Compound, Symmetry, Case, Method, Remark, Basal-plane resistivity due to electron-phonon scattering at 300 K [micro-ohm cm], Phonon-limited resistivity along the c axis at 300 K [micro-ohm cm], λ_e-ph, 300 K electron mean free path [nm], experiment
WIr2Cu, I4/mmm, -, DFT-r2SCAN, -, 12.49, 6.555, 0.265, 11.45, -
Al1 Cu2 Nb3, No. 123, -, DFT-r2SCAN, -, 14.02, 77.07, 0.443, 6.240, -
C2 Mo3, No. 167, -, DFT-r2SCAN, doubtful, 97.23, 102.9, 2.053, 0.998, C2 Mo3 (phase not stated): resistivity = 49 μΩ cm (298 K)
LaGe2Al2, I4/mmm, -, DFT-r2SCAN, -, 51.88, 33.62, 0.878, 4.282, -
Al1 Zr3, No. 187, cell parameters taken from MgZr₃, DFT-PBEsol, doubtful, 156.4, 131.8, 2.782, 1.099, unstrained Al1 Zr3 (Pm-3m): resistivity = 93 μΩ cm (293 K)
face-centered cubic Pd, -, uniaxially strained by +0.8% along [111], DFT-r2SCAN, -, 9.461, 9.767, 0.387, 7.733, "unstrained Pd (fcc, Fm-3m): resistivity = 10.8 μΩ cm (273 K)"
Ni1 Ru1, No. 164, -, DFT-PBEsol, -, 13.68, 12.88, 0.469, 4.547, -
Ru1 Ta1 Ti2, No. 123, -, DFT-r2SCAN, -, 25.06, 51.52, 0.723, 3.685, -